First-principles data

compound	space group	method	in-plane birefringence Δn
Cl2MgO4	P-1	derived from perturbation theory for the dielectric response (r2SCAN)	0.244